{"compound": "Mn occupying the Ru sublattice at the Σ9 (221)[1-10] symmetric tilt boundary of CsCl-structured RuAl", "system": "1.25 solute atoms per nm²", "method": "r²SCAN", "shortest Mn-Al distance [Å]": 2.63, "shortest Mn-Ru distance [Å]": 2.70, "Bader charge of the Mn solute [e]": 0.33, "expansion normal to the boundary, relative to the clean one [Å]": 0.01, "magnetic moment of the Mn solute [μB]": 3.52}